the gas-phase dissociative electron attachment e⁻ + Ir(SiH3)(CO)2 → Ir(SiH3)(CO)⁻ + CO by r2SCAN-D4//ωB97X-D3(BJ) (remark: not checked against measurements; includes a large, rough spin-orbit shift) => thermodynamic threshold energy at 0 K 0.28 eV
gaseous Te(NMe2)(OH)⁻, doublet, anion of: (dimethylamido)(hydroxo)tellurium by ωB97X-D3(BJ) => E_ZPE 2.530 eV
amorphous phase of In-Ga-Zn-O with 1:3:2 cation stoichiometry, O atom (bonded to 2 Ga and 2 Zn; 3.21 Å from the defect) at an O vacancy (charge 0; the missing O was bonded to 1 In, 1 Ga and 2 Zn; nearest metals Ga at 1.4 Å, Zn at 1.4 Å, In at 2.5 Å, Zn at 2.7 Å and Zn at 3.4 Å) by r2SCAN meta-GGA (remark: not checked against measurements; a learned potential made the glass; with the core hole its sign may differ) => O 1s binding energy shift without final-state effects, relative to the O average in the defect-free film 0.52 eV, initial-state oxygen 1s core-electron binding energy minus that of the same atom without the defect -0.24 eV
gas-phase reaction CH3NHCH2CH2N(CH3)CH3 → CH3NHCHCH2 + HN(CH3)2 by ωB97M(2)//PBE0-D3(BJ) (remark: the same calculation in ωB97M-V missed its lab check on main-group barriers) => Eyring activation enthalpy at 298 K (single step) 260.8 kJ/mol
quartz (SiO2) in #154, gold interstitial defect (Au_i), charge 0, spin 1/2, about C1 symmetry, nucleus: Si with 4 O at 1.62 to 1.71 Å and 1 Au at 2.42 Å, 2.42 Å from the atom with the most spin by r2SCAN on HSE06 geometries (remark: this charge is never the stable one; the isotropic part lacks core polarization) => ²⁹Si isotropic hf coupling (A_xx + A_yy + A_zz)/3 -45.8 MHz, ²⁹Si anisotropic HFCC A_aniso (A∥ = A_iso + 2A_aniso) -6.91 MHz
InP, niobium substitutional on indium (NbIn), charge +2 by r2SCAN meta-GGA => Nb displacement from the ideal lattice site 0.00 angstrom
gas-phase reaction SnH2(NH3) → SnH2 + NH3 by a collision-limit estimate on ωB97M-V//PBE0-D3(BJ) (remark: not checked against measurements) => log10 of the upper limit to the high-pressure-limit rate constant (s⁻¹) at 200 °C 7.5, log10 of the upper limit to the high-pressure-limit rate constant (s⁻¹) at 300 °C 9.0, log10 of the upper limit to the high-pressure-limit rate constant (s⁻¹) at 400 °C 10.1
a-InGaZnO4 with a surface OH coverage of 6.9 per nm², reaction HfCl4 → HfCl3* + Cl* at a full inhibitor layer of butanethiol (bound by BuSH + OH* → C4H9S* + H2O; 5.2 per nm²), less one molecule per cell,, 1.16 nm² cell by optB88-vdW//r2SCAN+rVV10 (remark: not checked against measurements; from a constrained structure, not a true saddle; one patch of a glass that a learned potential made; the slab has a lower form; the top may be a constrained point on the way into the layer) => saddle-point energy relative to the isolated reactants -0.45 eV, change in transition-state energy on inhibition, inhibited minus uninhibited, most favourable site on each surface 1.24 eV
gas-phase reaction Te(iPr)2 + HF → Te(iPr)F + C3H8 by ωB97M(2)//PBE0-D3(BJ) (remark: not checked against measurements) => reaction enthalpy change, ΔH_rxn (298 K) 10.8 kJ/mol
SiO adsorbate on Rh(211) by optB88-vdW//rev-vdW-DF2 (remark: the same calculation in rev-vdW-DF2 missed its lab check on binding energies) => free energy of adsorption with harmonic vibrational contributions at 200 °C and 10 Pa -2.53 eV, free energy of adsorption with harmonic vibrational contributions at 300 °C and 10 Pa -2.28 eV, free energy of adsorption with harmonic vibrational contributions at 400 °C and 10 Pa -2.03 eV
monoclinic HfO2 in #14, manganese substitutional on hafnium (MnHf), charge -2, spin 5/2, about C1 symmetry, nucleus: O with 2 Hf at 1.98 to 2.05 Å and 1 Mn at 2.11 Å, 2.11 Å from the atom with the most spin by r2SCAN on HSE06 geometries => spin-up minus spin-down electron count in the atom's Voronoi cell 0.054 electrons
β-Si3N4(0001) surface with 6.0 NH2 and 6.0 NH groups per nm², N atom (in C9H24HfN3; bonded to 2 C and Hf; accepting an H bond from N; one of 3 alike) of the adsorbed product of the step N-H* + Hf(NEtMe)4 → N-Hf(NEtMe)3* + HNEtMe, coverage 0.67 per nm² by PBEsol ΔSCF on r2SCAN+rVV10 geometries (remark: its lab check passed, but had no case like this; the product may have lower forms) => N 1s XPS binding energy referred to the vacuum level of the surface before adsorption and calibrated to a single measured peak 401.46 eV, XPS chemical shift of N 1s from the substrate component 0.91 eV
fluorite-type PtGa2 in #225 by TASK (remark: not checked against measurements) => product of bulk resistivity and electron mean free path, ρ₀λ, for constant mean free path 8.17 ×10⁻¹⁶ Ω m²
bare (0001) face of ruthenium, reaction [C3H9OSi]* + Hf(NMe2)4 → NMe2* + [C3H9OSi]Hf(NMe2)3* (Hf(NMe2)4 = tetrakis(dimethylamido)hafnium) at a full inhibitor layer of methoxytrimethylsilane (bound by SiMe3(OMe) → SiC4H11O* + ½ H2; 2.5 per nm²), less one molecule per cell,, 1.57 nm² cell by r2SCAN+rVV10 (remark: not checked against measurements) => ΔE, separated reactants → adsorbed products -0.73 eV
amorphous In-Ga-Zn oxide (In:Ga:Zn = 1:2:1), Ga atom (bonded to 4 O; 3.37 Å from the defect) at interstitial H (charge +1; as a hydroxyl; nearest metals Zn at 2.4 Å, In at 2.6 Å, In at 2.6 Å, Ga at 2.9 Å and Ga at 3.0 Å) by r2SCAN meta-GGA (remark: such values missed their lab check; a learned potential made the glass; the sign means little, as η is near 1) => ⁷¹Ga NMR quadrupolar coupling parameter C_Q 12.7 MHz, EFG asymmetry parameter η 0.91
an isolated pair of neutral Ar and Ni atoms, lowest electronic state found by scalar-relativistic r2SCAN => HOMO eigenvalue at an interatomic distance of 0.2 Å -3.91 eV, HOMO eigenvalue at an interatomic distance of 0.25 Å -2.41 eV, HOMO eigenvalue at an interatomic distance of 0.3 Å -3.89 eV, HOMO eigenvalue at an interatomic distance of 0.35 Å -3.52 eV, HOMO eigenvalue at an interatomic distance of 0.4 Å -3.26 eV, HOMO eigenvalue at an interatomic distance of 0.45 Å -3.06 eV
self-supporting (001)-cut sheet of tetragonal anatase (I41/amd) TiO2 made up of 2 layers of cations, bare by r2SCAN+rVV10 (remark: not checked against measurements) => γ_surf (mean of both faces) 1.31 J/m2, magnitude of the vacuum-level step across the film 0.00 eV
SiO2 on (001) silicon (model 2), Si atom (bonded to 4 O at 1.60 to 1.61 Å; 4.0 Å into the amorphous SiO2 from the interface) in a stack by r2SCAN ΔSCF on HSE06 geometries (remark: atoms' shifts narrowly missed their lab check; one small model of the interface; the frozen core made Si's shifts 12% too large in test molecules; includes this model's interface dipole) => Si 2p binding energy shift relative to the average inside the Si layer 3.98 eV
gas-phase reaction HfCp2H2 → HfCp2H + H by a collision-limit estimate on ωB97M-V//PBE0-D3(BJ) (remark: not checked against measurements) => log10 of the upper limit to the high-pressure-limit rate constant (s⁻¹) at 200 °C -17.6, log10 of the upper limit to the high-pressure-limit rate constant (s⁻¹) at 300 °C -11.6, log10 of the upper limit to the high-pressure-limit rate constant (s⁻¹) at 400 °C -7.4
Si–Ge bond cleavage in Si(GeH3)(OH)2-GeH3 (SiGe cluster model) by HF with acetic acid in aqueous solution, 3 further explicit waters, etchant at 1 mol/L, its parts already together, associative path by ωB97M-V/C-PCM//B3LYP-D4 (remark: this method missed its lab check; ωB97M-V's barriers for Ge and SiGe are far above those from measured etch rates) => overall free-energy barrier ΔG‡ (25 °C, largest climb from the reactants or any earlier minimum) 60.7 kJ/mol, log10(k_Eyring/s⁻¹) per bond at 25 °C with 1 mol/L pre-associated etchant 2.2
defect pyrochlore CaZrO3, stress-free by DFT-LDA (remark: not checked against measurements; the defect-pyrochlore cell is probably only metastable; the defect-pyrochlore cell's phonons weren't tested) => energy relative to perovskite 1778.3 meV per formula unit
gas-phase OH⁺ formation via e⁻ + GeCl3(OH) → GeCl3 + OH⁺ + 2e⁻ by CCSD(T)//ωB97X-D3(BJ) (remark: not checked against measurements) => thermodynamic threshold energy at 0 K 17.20 eV
SiCH2CHCH2(ads) → CH2CHCH2(ads) + Si(ads) on Ni-terminated δ-Ni2Si(100) (axes b < a < c) by RPBE//rev-vdW-DF2 => barrier height from the adsorbed reactant to the transition state 1.12 eV
homogeneous gas-phase silylation step WCl5 + Si2H6 → W(SiH3)Cl4 + SiH3Cl by ωB97M-V//ωB97X-D3(BJ) (remark: not checked against measurements; strong spin-orbit coupling is left out) => enthalpy change from reactants to products at 298 K -27.1 kJ/mol, Gibbs free energy of the products relative to the reactants at 100 °C and 1 bar -33.0 kJ/mol, Gibbs free energy of the products relative to the reactants at 200 °C and 1 bar -34.3 kJ/mol, Gibbs free energy of the products relative to the reactants at 300 °C and 1 bar -35.4 kJ/mol, Gibbs free energy of the products relative to the reactants at 400 °C and 1 bar -36.5 kJ/mol
H2 adsorbed on hydroxylated rutile SnO2(110), with 4.7 terminal OH and 4.7 bridging OH per nm², coverage 0.78 per nm², intact by r2SCAN+rVV10 (remark: not checked against measurements; depends on the slab's thickness) => adsorbate binding energy E_b (more negative = stronger binding) -0.07 eV
hexagonal wurtzite GaN(0001) slab between the Ti-terminated (111) surfaces of two TiC electrodes shorted together, 8 cation planes thick, rock-salt TiC strained to fit the film, abrupt single-domain model by RPBE on r2SCAN+rVV10 geometries (remark: not checked against measurements; a band edge is near the Fermi level in r2SCAN+rVV10, so carriers may spill into the film) => out-of-plane electric field in the film (negative when opposite to the polarization) 4.6 MV/cm
hydrogen-terminated silicon (111) with one hydrogen atom on each outermost silicon atom, surface Si atom (bonded to 3 Si, and to O of the adsorbate; level with the adsorbate-free surface's top heavy atom) beside reacted acetylacetone (enol) (turned into C5H9O2 (with H from the slab, on Si)), coverage 0.87 per nm² by r2SCAN ΔSCF on r2SCAN+rVV10 geometries (remark: other products may be lower) => Si 2p3/2 XPS binding energy referred to the vacuum level of the surface before adsorption and calibrated to a single measured peak 104.78 eV, XPS chemical shift of Si 2p3/2 from the substrate component 0.79 eV, Si 2p3/2 core-level shift excluding final-state screening, relative to the same line of the substrate 0.47 eV, final-state contribution to the Si 2p3/2 core-level shift relative to the substrate peak 0.32 eV
bixbyite-structure In2O3(111) fluorinated to 3.4 F per nm², reaction In(NMe2)* + F* + HNMe2(g) → In(NMe2)2* + HF(g) at a top In atom (originally bonded to 3 O and 3 F), 1.78 nm² cell by RPBE//r2SCAN+rVV10 (remark: not checked against measurements; a state may be metastable) => reaction energy of the ligand's uptake 1.79 eV
gas-phase reaction CH3CH(CH3)CH(CH3)CH3 → 2 CH3CHCH3 by CCSD(T)//PBE0-D3(BJ) (remark: not checked against measurements) => molar enthalpy of reaction at 298 K 352.4 kJ/mol
gaseous ZnMe2(py)⁺, doublet, cation of: dimethyl(pyridine)zinc by ωB97X-D3(BJ) => minimum center–ligand bond length r(Zn–C) 1.953 angstrom, longest Zn–C distance from the central atom to a ligand 2.242 angstrom, Zn–N separation 1.986 angstrom, angle subtended at Zn by two C atoms 102 °, min ∠C-Zn-N 108 °, largest angle subtended at Zn by C and N 150 °
amorphous ternary oxide containing gallium and zinc in a mole ratio of 1 to 1, Ga atom (neighbours O at 1.85, 1.90 and 1.92 Å; H at 1.57 Å; nearest metal Ga at 2.94 Å; 1.57 Å from the defect) at an O vacancy holding one H (charge 0; as H on metal; the missing O was bonded to 1 Ga and 3 Zn; nearest metals Ga at 1.9 Å, Zn at 2.4 Å, Zn at 2.6 Å, Ga at 2.8 Å and Zn at 2.9 Å) by LAK on r2SCAN geometries (remark: a learned potential made the glass; this form is never the stable one in HSE06) => atomic s spin population ρ_s in the PAW sphere 0.003 electrons, on-site p spin magnetisation within the PAW radius 0.006 electrons, n_d↑ − n_d↓ in the atom's PAW sphere 0.000 electrons
bilayer of α-In2Se3-type Ga2S3 (fourfold side down) in AbBcA BaAcB stacking, sites lettered from the bottom, anions in capitals by DFT-LDA (remark: not checked against measurements) => interlayer spacing d (between the facing atomic planes) 2.992 angstrom, electrostatic potential step Δφ across the slab (vacuum above minus below) -2923.1 mV, rigid-layer shear mode frequency 16.5 1/cm, out-of-plane rigid-layer mode frequency 28.8 1/cm